{"compound": "grain-boundary self-diffusion of Rh along the Σ5 (210)[001] STGB in fcc Rh", "method": "RPBE", "remark": "the same calculation in r2SCAN missed its lab check", "vacancy migration barrier along [001] (Rh vacancy) [eV]": 0.86, "vacancy migration barrier along [1-20] (Rh vacancy) [eV]": 1.16, "E_m(Rh_i) along [001], self-interstitial [eV]": 0.72, "E_m(Rh_i) along [1-20], self-interstitial [eV]": 1.03}